Computed values

r²SCAN+rVV10 predicts that Nb_6 on bare Ge(100)-p(2×2) featuring buckled surface dimers, no passivation (most stable structure located, not reacted with the substrate) (remark: this method missed its lab check; may include a change of the surface itself; an atom lies within the surface; a larger cell may hold a lower, longer shape; rests on an intact structure that is metastable against reacting with the surface) has a binding energy per atom against isolated adatoms (positive if bound) of 0.11 eV, an energy to detach one atom as an isolated adatom of -0.04 eV, an energy per atom relative to the bulk metal of 0.94 eV, a binding energy per atom against free atoms (positive if bound) of 5.82 eV, an energy to split into adsorbed clusters of 4 and 2 atoms of -0.04 eV and an energy to split into adsorbed clusters of 3 and 3 atoms of 0.60 eV.